{"compound": "Si: the Si(001) surface with 3 O added, structure 557d92", "method": "PBEsol", "energy change from the start [eV]": -1.01}